DFT results

When the neutral point defect Zr_Ge (site 1 of 3) in Ni6ZrGe6 [P-31m, trigonal] (cell size N_atoms = 39) is calculated with DFT-PBEsol, the DOS within ~0.4 eV of EF is 0.617 states/eV per atom.
When P substituting for O (site 3 of 6) in Bi2S3O12 [C2/c] (1 in 24) is calculated with DFT-HSE06, the length of lattice vector a is 17.57 Å, the b lattice parameter is 6.952 Å, the cell parameter along the c axis is 8.697 Å, the mean dopant–nearest-neighbour distance is 2.111 Å and the per-atom volume change ΔV/V0 is 1.397 %.
When Zn3Au4Ni(110) surface [P4/mmm, tetragonal] (4.4 Å thick layer) is calculated with PET-OMat-S (machine-learned potential), the surface energy γ is 0.73 J/m2.
When Rh3MnSc2(100) surface [Cmmm, orthorhombic] (8.7 Å thick layer) is calculated with DFT-HSE06 (remark: doubtful: it includes the strain energy of another functional's geometry), the surface energy γ is 1.88 J/m2.
When SiGe [P4122, tetragonal] is calculated with WC, the calculated energy band gap is 0.33 eV. Experimentally, Si0.5Ge0.5 (alloy, amorphous) has an optical gap of 1.45 eV (film, hydrogenated a-Si,Ge:H, about 50 at.% Ge, glow discharge, Tauc plot).
We ran MS0 on Rh8ReNb7 [Fmmm, orthorhombic] (two dopants in close proximity) and found that its DOS within ~0.4 eV of EF is 0.728 states/eV per atom.
When the point defect Mo_Ti in Al3Ni2Ti [P4/mmm, tetragonal] (sublattice concentration 1/4) is calculated with DFT-PBEsol, the length of lattice vector a is 2.819 Å, the cell parameter along the c axis is 9.776 Å, the average distance from the dopant site to its 12 nearest neighbors is 2.800 Å and the per-atom volume change ΔV/V0 is -0.795 %.
We ran optB88-vdW on a freestanding sheet of Ga3InSe3S and found that its VBM depth below vacuum is 5.95 eV.
We ran r2SCAN+SOC on the point defect Bi_Si in PbPt5Si [P4/mmm, tetragonal] (sublattice concentration 1/4) and found that its substitution energy E_sub is 3.90 eV.
We ran DFT-PBEsol on a (110)-oriented film of LaO (~10 Å thick, outermost La replaced by Er) and found that its DOS within ~0.2 eV of EF is 1.525 states/eV per atom, its spin polarization P close to the Fermi level is -53.29 % and its largest atomic spin magnetic moment is 2.364 μB.
When Sn2Ni4Ca(101) surface [I4/mcm, tetragonal] (13.6 Å thick layer) is calculated with HSEsol, the vacuum work function is 3.97 eV.
When MoTa5 [C2/m, monoclinic] is calculated with HSEsol, the DOS within ~0.4 eV of EF is 0.816 states/eV per atom.